HSE03 predicts that the (100) surface of Ca2CdSb2 [Pnma] (10.7 Å film) has a theoretical minimum vertical band gap of 1.160 eV. DFT-PBEsol gives Rb4HfTe4 [I-42m] a theoretical minimum vertical band gap of 2.363 eV. DFT (LDA) predicts that Cd6S2Se3Te [P31m] has a theoretical minimum vertical band gap of 0.533 eV. SCAN+rVV10 gives Li2Ba2PSb [P-6m2] a theoretical minimum vertical band gap of 1.119 eV. HISS gives the (11-20) surface plane of MgCdS2 [R3m] (4.1 Å film) a theoretical minimum vertical band gap of 4.147 eV. DFT-HSE06 gives the (100) surface of CsKS [P4/nmm] (10.1 Å film) a theoretical minimum vertical band gap of 2.519 eV. DFT-HSE06 predicts that the (001) surface plane of CaLaAgSe3 [P2_1/m] (17.9 Å film) has a theoretical minimum vertical band gap of 1.696 eV. DFT-HSE06 gives the (001) surface of SrAg2GeS4 [I222] (7.6 Å film) a theoretical minimum vertical band gap of 2.632 eV. TPSS predicts that wolframite InTaO4 has a theoretical minimum vertical band gap of 4.030 eV. sX-LDA predicts that In3Ga2P5 [I-4m2] has a theoretical minimum vertical band gap of 1.228 eV. GAM predicts that Hf2S3Se [Pm] has a theoretical minimum vertical band gap of 1.137 eV. GW (G0W0@r²SCAN) gives BaCaPb [P4/nmm] a theoretical minimum vertical band gap of 0.821 eV. DFT-HSE06 predicts that the (010) surface plane of Ga2AlNAs2 [Cm] (5.6 Å film) has a theoretical minimum vertical band gap of 1.518 eV. HSE06@PBE gives the (11-20) surface plane of CdHgZnTe3 [P3m1] (9.0 Å film) a theoretical minimum vertical band gap of 1.853 eV. DFT-HSE06 gives Al5PSb4 [I-4] a theoretical minimum vertical band gap of 2.135 eV and a reciprocal of the direction-averaged inverse hole effective mass of 0.258 m_0. vdW-DF3-opt1 predicts that Mg3H4Si2O9 [P31m] has a theoretical minimum vertical band gap of 4.357 eV. HSEsol predicts that the (010) surface plane of Sc4N2Se3 [C2/m] (5.5 Å film) has a theoretical minimum vertical band gap of 1.468 eV. optB88-vdW predicts that a two-dimensional crystal of W2S3Se [Cm] (1 layer) has a theoretical minimum vertical band gap of 1.805 eV. DFT-r2SCAN predicts that the (010) surface plane of Rb2CuVS4 [Fddd] (16.6 Å film) has a theoretical minimum vertical band gap of 0.964 eV. DFT-HSE06 predicts that the (11-20) surface plane of OsTlO3 [R-3] (5.4 Å film) has a theoretical minimum vertical band gap of 0.627 eV. HISS predicts that the (100) surface plane of CuSn2GaO4 [C2/m] (11.3 Å film) has a theoretical minimum vertical band gap of 2.853 eV. DFT-HSE06 gives the (010) surface plane of Ga3Al2N2Sb3 [Cm] (7.7 Å film) a theoretical minimum vertical band gap of 1.684 eV. DFT-r2SCAN predicts that the (010) surface plane of Na5InO4 [Pmmn] (11.4 Å film) has a theoretical minimum vertical band gap of 1.842 eV. DFT-HSE06 predicts that the (100) surface plane of K2CdSiTe4 [I-42m] (8.5 Å film) has a theoretical minimum vertical band gap of 2.559 eV.